According to RPBE, the (100) surface of Cu6TiVSe8 (F-43m) (remark: relaxed again to a volume 9% larger than its try's) has a RPBE-calculated hydrogen adsorption energy ΔE_H* of 0.31 eV, a *OH adsorption energy ΔE from RPBE of 0.62 eV and an energy of adsorption of H minus that of OH using the Hammer–Hansen–Nørskov revised PBE (RPBE) functional of -0.31 eV. According to RPBE, the (210) surface of tetragonal Ba-Ag-Zn compound BaAg9Zn2 (I41/amd) (remark: relaxed again to a volume 8% larger than its try's) has a RPBE-calculated hydrogen adsorption energy ΔE_H* of 0.078 eV, a *CO adsorption energy ΔE from RPBE of -0.13 eV and an energy of adsorption of H minus that of CO using the Hammer–Hansen–Nørskov revised PBE (RPBE) functional of 0.21 eV. According to RPBE, the (20-1) surface of monoclinic Zr5As2Te4 (C2/m) (slab: large) has a RPBE-calculated hydrogen adsorption energy ΔE_H* of -0.13 eV. At the RPBE level, the (111) surface of tetragonal Co-Mn-Ga compound Co2MnGa (P4/mmm) (slab: large) shows a RPBE-calculated hydrogen adsorption energy ΔE_H* of -0.62 eV, a RPBE-calculated sulfur adsorption energy ΔE_S* of -1.82 eV and a hydrogen adsorption energy minus sulfur adsorption energy calculated with the RPBE functional of 1.20 eV. According to RPBE, the (010) surface of GdRhIn2 (Cmcm) has a RPBE-calculated hydrogen adsorption energy ΔE_H* of -0.01 eV, a *CH3 adsorption energy ΔE from RPBE of 0.86 eV and an energy of adsorption of H minus that of CH3 using the Hammer–Hansen–Nørskov revised PBE (RPBE) functional of -0.87 eV. At the RPBE level, the (110) surface of CsCl-type HfRh shows a RPBE-calculated hydrogen adsorption energy ΔE_H* of -0.449 eV. According to RPBE, the (111) surface of L12 TiCo3 has a RPBE-calculated hydrogen adsorption energy ΔE_H* of -0.67 eV, a *OH adsorption energy ΔE from RPBE of -0.84 eV and an energy of adsorption of H minus that of OH using the Hammer–Hansen–Nørskov revised PBE (RPBE) functional of 0.17 eV. At the RPBE level, the (100) surface of orthorhombic Ca-Rh-Sn compound CaRh2Sn4 (Pnma) shows a RPBE-calculated hydrogen adsorption energy ΔE_H* of -0.02 eV, a *CO adsorption energy ΔE from RPBE of -0.991 eV and an energy of adsorption of H minus that of CO using the Hammer–Hansen–Nørskov revised PBE (RPBE) functional of 0.97 eV. According to RPBE, the (10-10) surface of Ti2SnC MAX phase (P63/mmc) (slab: large) has a RPBE-calculated hydrogen adsorption energy ΔE_H* of 0.13 eV, a *OH adsorption energy ΔE from RPBE of -0.87 eV and an energy of adsorption of H minus that of OH using the Hammer–Hansen–Nørskov revised PBE (RPBE) functional of 1.00 eV. According to RPBE, the (01-11) surface of trigonal barium disilicide has a RPBE-calculated hydrogen adsorption energy ΔE_H* of -0.27 eV, a RPBE-calculated nitrogen adsorption energy ΔE_N* of -0.37 eV and a hydrogen adsorption energy minus nitrogen adsorption energy calculated with the RPBE functional of 0.105 eV. At the RPBE level, the (110) surface of tetragonal zirconium telluride Zr5Te4 (I4/m) (slab: large) shows a RPBE-calculated hydrogen adsorption energy ΔE_H* of -0.52 eV. At the RPBE level, the (10-11) surface of Y2Mn2Co15 (R-3m) (slab: large) shows a RPBE-calculated hydrogen adsorption energy ΔE_H* of -0.55 eV, a RPBE-calculated sulfur adsorption energy ΔE_S* of -2.364 eV and a hydrogen adsorption energy minus sulfur adsorption energy calculated with the RPBE functional of 1.82 eV. At the RPBE level, the (001) surface of orthorhombic Ca-Mg-Zn compound Ca2MgZn2 (Immm) shows a RPBE-calculated hydrogen adsorption energy ΔE_H* of -0.29 eV. At the RPBE level, the (11-21) surface of hexagonal Ca-Pd-Pb compound CaPdPb (P-62m) shows a RPBE-calculated hydrogen adsorption energy ΔE_H* of -0.20 eV. According to RPBE, the (001) surface of tetragonal manganese gallium nitride Mn7GaN2 (P4/mmm) has a RPBE-calculated hydrogen adsorption energy ΔE_H* of -0.08 eV, a RPBE-calculated nitrogen adsorption energy ΔE_N* of -0.61 eV and a hydrogen adsorption energy minus nitrogen adsorption energy calculated with the RPBE functional of 0.53 eV. According to RPBE, the (001) surface of stannite CZTS (remark: relaxed again to a volume 8% larger than its try's) has a RPBE-calculated hydrogen adsorption energy ΔE_H* of 0.79 eV, a *OH adsorption energy ΔE from RPBE of 1.37 eV and an energy of adsorption of H minus that of OH using the Hammer–Hansen–Nørskov revised PBE (RPBE) functional of -0.58 eV. According to RPBE, the (101) surface of tetragonal Ca-In compound CaIn (I4/mmm) has a RPBE-calculated hydrogen adsorption energy ΔE_H* of -0.20 eV, a *CH3 adsorption energy ΔE from RPBE of 0.59 eV and an energy of adsorption of H minus that of CH3 using the Hammer–Hansen–Nørskov revised PBE (RPBE) functional of -0.79 eV. At the RPBE level, the (311) surface of orthorhombic tantalum osmium boride TaOsB (Pmma) shows a RPBE-calculated hydrogen adsorption energy ΔE_H* of -0.85 eV, a RPBE-calculated nitrogen adsorption energy ΔE_N* of -1.51 eV and a hydrogen adsorption energy minus nitrogen adsorption energy calculated with the RPBE functional of 0.66 eV. At the RPBE level, the (001) surface of tetragonal yttrium silver telluride YAgTe2 (P-421m) shows a RPBE-calculated hydrogen adsorption energy ΔE_H* of 1.24 eV. At the RPBE level, the (131) surface of orthorhombic Zr-Cd-In compound Zr2CdIn3 (Cmmm) shows a RPBE-calculated hydrogen adsorption energy ΔE_H* of -0.68 eV. At the RPBE level, the (110) surface of cubic Ti-Re-In compound Ti2ReIn (Fm-3m) (slab: large) shows a RPBE-calculated hydrogen adsorption energy ΔE_H* of -0.92 eV. According to RPBE, the (01-12) surface of rhombohedral Zr8O2N3 (R-3m) has a RPBE-calculated hydrogen adsorption energy ΔE_H* of -0.68 eV, a RPBE-calculated oxygen adsorption energy ΔE_O* of -2.65 eV and a hydrogen adsorption energy minus oxygen adsorption energy calculated with the RPBE functional of 1.97 eV. At the RPBE level, the (0001) surface of Ba3Ir2O9 (R-3m) (slab: large) shows a RPBE-calculated hydrogen adsorption energy ΔE_H* of -0.85 eV, a *CH3 adsorption energy ΔE from RPBE of 0.49 eV and an energy of adsorption of H minus that of CH3 using the Hammer–Hansen–Nørskov revised PBE (RPBE) functional of -1.34 eV. According to RPBE, the (011) surface of ZrTiSi2 (Pmn21) (slab: large) has a RPBE-calculated hydrogen adsorption energy ΔE_H* of -1.186 eV. At the RPBE level, the (211) surface of Ti3Si2 (P4/mbm) shows a RPBE-calculated hydrogen adsorption energy ΔE_H* of -1.11 eV. According to RPBE, the (112) surface of tetragonal cerium nickel copper germanide CeNiCuGe2 (P4/nmm) has a RPBE-calculated hydrogen adsorption energy ΔE_H* of -0.43 eV, a *CH3 adsorption energy ΔE from RPBE of 0.59 eV and an energy of adsorption of H minus that of CH3 using the Hammer–Hansen–Nørskov revised PBE (RPBE) functional of -1.01 eV. According to RPBE, the (010) surface of orthorhombic Mn-Zn compound Mn3Zn11 (Immm) has a RPBE-calculated hydrogen adsorption energy ΔE_H* of -0.09 eV, a *OH adsorption energy ΔE from RPBE of -0.51 eV and an energy of adsorption of H minus that of OH using the Hammer–Hansen–Nørskov revised PBE (RPBE) functional of 0.42 eV. At the RPBE level, the (102) surface of tetragonal Co-Ni-Ga compound CoNiGa2 (P4/mmm) shows a RPBE-calculated hydrogen adsorption energy ΔE_H* of -0.16 eV. At the RPBE level, the (10-11) surface of trigonal barium ruthenium oxide BaRu2O6 (P-31m) (slab: large) shows a RPBE-calculated hydrogen adsorption energy ΔE_H* of -0.59 eV, a *CH3 adsorption energy ΔE from RPBE of 0.61 eV and an energy of adsorption of H minus that of CH3 using the Hammer–Hansen–Nørskov revised PBE (RPBE) functional of -1.20 eV. According to RPBE, the (100) surface of La3Ru2Ga2 (P21/m) has a RPBE-calculated hydrogen adsorption energy ΔE_H* of -0.598 eV, a *CO adsorption energy ΔE from RPBE of -1.71 eV and an energy of adsorption of H minus that of CO using the Hammer–Hansen–Nørskov revised PBE (RPBE) functional of 1.11 eV. According to RPBE, trigonal palladium sulfide Pd6S (P-31c) has a RPBE-calculated hydrogen adsorption energy ΔE_H* of -0.53 eV. According to RPBE, the (110) surface of cubic Ru-Cu-Ga compound RuCuGa2 (Fm-3m) (slab: large) has a RPBE-calculated hydrogen adsorption energy ΔE_H* of -0.208 eV.